DFT results

Crystal	Case	Functional	Remark	Result
InGaZnO4 quenched into the amorphous state at 3 K ps⁻¹	O atom (neighbours Zn at 1.97 Å (which has 4 O), Zn at 2.13 Å (5 O), In at 2.18 Å (6 O), In at 2.21 Å (5 O)), pristine, quenched model 8, 1 eV broadening, energies calibrated against the measured ZnO peak	r2SCAN with half a core hole	not checked against measurements; a learned potential made the glass	O K-edge absorption cross section at the 1st of 3 peaks 1.30 Mb; X-ray absorption cross-section σ at the 2nd of 3 O K-edge peaks 0.70 Mb; σ_peak (O K-edge XAS, peak 3 of 3) 0.49 Mb
indium gallium oxide (amorphous, 2 In per 1 Ga)	O atom (neighbours Ga at 1.89 Å (which has 4 O), Ga at 1.95 Å (5 O), In at 2.11 Å (6 O)), pristine, quenched model 8, 1 eV broadening, energies calibrated against the measured ZnO peak	r2SCAN with a full core hole	not checked against measurements; a learned potential made the glass	O K-edge absorption cross section at the 1st of 2 peaks 1.23 Mb; X-ray absorption cross-section σ at the 2nd of 2 O K-edge peaks 0.38 Mb
gallium zinc oxide (amorphous, 1 Ga per 2 Zn)	O atom (neighbours Ga at 1.88 Å (which has 4 O), Zn at 1.98 Å (4 O), Zn at 2.00 Å (4 O), Zn at 2.04 Å (4 O)), pristine, quenched model 6, 1 eV broadening, energies calibrated against the measured ZnO peak	r2SCAN with a full core hole	not checked against measurements; a learned potential made the glass	O K-edge absorption cross section at the 1st of 3 peaks 1.35 Mb; X-ray absorption cross-section σ at the 2nd of 3 O K-edge peaks 1.34 Mb; σ_peak (O K-edge XAS, peak 3 of 3) 0.38 Mb
a-InGaZnO (In:Ga:Zn = 1:3:6)	mean spectrum of 8 random O atoms, pristine, quenched model 8, 1 eV broadening, energies calibrated against the measured ZnO peak	LAK with a full core hole on r2SCAN geometries	not checked against measurements; a learned potential made the glass	peak photoabsorption cross section in the single-peaked O K-edge spectrum 1.00 Mb